crystal  case  method  remark  result
Sr-doped monoclinic HfO2 (P21/c) with Sr on 3.12% of cation sites and charge-compensating vacancies on 1.56% of O sites  epitaxially strained to the (111) plane of the polar phase at +1% biaxial strain, in its own lowest-energy orientation, single Hf31SrO63 SQS  HSE06 on r2SCAN+rVV10 geometries  not checked against measurements  energy difference from the polar Pca2_1 film, E − E_film(Pca2_1) 44.0 meV per formula unit
clean (-111) face of ZrO2 in the monoclinic phase  C atom (bonded to H and 2 C; one of 5 alike) of intact adsorbed aniline, surface concentration Γ = 0.75 nm⁻²  HSE06 ΔSCF on r2SCAN+rVV10 geometries  its lab check passed, but had no case like this  binding energy Eb of the carbon 1s level with respect to the vacuum level of the surface without adsorbates (calibrated to one measured line) 290.10 eV